Calculated properties

r²SCAN run on Sc2SiTe (space group #166) finished: surface energy of the most stable facet and termination = 0.67 J/m², work function of the most stable termination of the lowest-energy surface = 4.26 eV, Si fraction of the lowest-energy surface in top view = 24 %
r²SCAN run on Sc2SiS (space group #63) finished: surface energy of the most stable facet and termination = 0.55 J/m², work function of the most stable termination of the lowest-energy surface = 3.25 eV
r2SCAN+rVV10 run on SrY4Ga5 (space group Cmcm) finished: surface energy of the most stable facet and termination = 0.40 J/m², work function of the most stable termination of the lowest-energy surface = 2.43 eV
r²SCAN run on V2Ac2LaN6 (space group #129) finished: surface energy of the most stable facet and termination = 0.62 J/m², work function of the most stable termination of the lowest-energy surface = 1.25 eV
r²SCAN run on PtTi5B8 (space group #47), element: Pt finished: surface energy of the most stable facet and termination = 2.56 J/m²
r²SCAN run on Zr2CaON2 (space group #139) finished: surface energy of the most stable facet and termination = 0.54 J/m²
PBEsol run on LiTa2Ru3 (space group P4/mmm) finished: surface energy of the most stable facet and termination = 0.75 J/m², work function of the most stable termination of the lowest-energy surface = 3.13 eV
r2SCAN+rVV10 run on Nb2O5 (space group #12) finished: surface energy of the most stable facet and termination = 0.58 J/m²
r²SCAN run on Ti8ON4 (space group #115) finished: surface energy of the most stable facet and termination = 1.48 J/m², work function of the most stable termination of the lowest-energy surface = 2.88 eV
r²SCAN run on Zr2CaN3 (space group #164) finished: surface energy of the most stable facet and termination = 1.27 J/m², work function of the most stable termination of the lowest-energy surface = 1.92 eV
r²SCAN run on BaTi12Tc10Bi2 (space group P4/mmm) finished: surface energy of the most stable facet and termination = 0.58 J/m², work function of the most stable termination of the lowest-energy surface = 4.11 eV
r²SCAN run on Al5Pt4Ir8Sc9CsTe2 (space group #47) finished: surface energy of the most stable facet and termination = 0.25 J/m², work function of the most stable termination of the lowest-energy surface = 0.75 eV
r2SCAN+rVV10 run on In13Cd2Pt8LiCs (space group #115) finished: surface energy of the most stable facet and termination = 0.17 J/m²
r²SCAN run on Y4ON3 (space group #123) finished: surface energy of the most stable facet and termination = 1.08 J/m², work function of the most stable termination of the lowest-energy surface = 2.86 eV
r²SCAN run on KZr3N4 (space group R-3m) finished: surface energy of the most stable facet and termination = 0.62 J/m², work function of the most stable termination of the lowest-energy surface = 2.49 eV
r²SCAN run on AlFe13 (space group #123), element: Al finished: surface energy of the most stable facet and termination = 1.68 J/m², work function of the most stable termination of the lowest-energy surface = 3.79 eV, Al fraction of the lowest-energy surface in top view = 44 %
optB86b-vdW run on CsTiTa4Ru4Rh2Sb6 (space group P-3m1) finished: surface energy of the most stable facet and termination = 0.46 J/m²
r²SCAN run on IrNi6Mn (space group #225), element: Ir finished: surface energy of the most stable facet and termination = 2.04 J/m²
r²SCAN run on Al3Mn4 (space group #12) finished: surface energy of the most stable facet and termination = 1.43 J/m², work function of the most stable termination of the lowest-energy surface = 4.16 eV, Al fraction of the lowest-energy surface in top view = 71 %
r²SCAN run on Th2Sr2GeSe3 (space group #139) finished: surface energy of the most stable facet and termination = 0.41 J/m², work function of the most stable termination of the lowest-energy surface = 1.86 eV
r²SCAN run on Al3Rh5 (space group #65) finished: surface energy of the most stable facet and termination = 1.98 J/m², work function of the most stable termination of the lowest-energy surface = 4.84 eV
r2SCAN+rVV10 run on RbBa3Si4 (space group Pmmn) finished: surface energy of the most stable facet and termination = 0.19 J/m²
r²SCAN run on Ba5Nb6O18 (space group P4/mmm) finished: surface energy of the most stable facet and termination = 0.55 J/m², work function of the most stable termination of the lowest-energy surface = 1.54 eV
r²SCAN run on Hf2Sc2SrSb2S (space group #139) finished: surface energy of the most stable facet and termination = 0.48 J/m², work function of the most stable termination of the lowest-energy surface = 1.33 eV